{"compound": "EtOH adsorbed on Si(111), with one F on each top Si atom", "system": "coverage 0.87 × 10¹⁴ cm⁻², molecular state", "method": "r2SCAN+rVV10", "remark": "an idealized termination", "deformation energy of the substrate [eV]": 0.27, "E_def(adsorbate) [eV]": 0.02, "interaction energy of the deformed adsorbate and surface [eV]": -0.71, "nonlocal dispersion contribution to the adsorption energy [eV]": -0.22}